First-principles data

the wet-etch step in which HF in water breaks the Si-Ge bond of the SiGe cluster model Si(OH)3-Ge(GeH3)3 (3 extra explicit H2O, [etchant] = 1 M, associative pathway) was studied in ωB97M-V/SMD//B3LYP-D4 (remark: this method missed its lab check; ωB97M-V's barriers for Ge and SiGe are far above those from measured etch rates), where its Gibbs energy barrier at 25 °C (largest rise from the reactants or any minimum reached first) equals 48.3 kJ/mol, its log10 of the Eyring rate per bond in s⁻¹ (25 °C, 1 mol/L of etchant) equals 4.3 and its log10 of the second-order Eyring rate constant per bond in L mol⁻¹ s⁻¹ (25 °C, dilute limit) equals 4.3.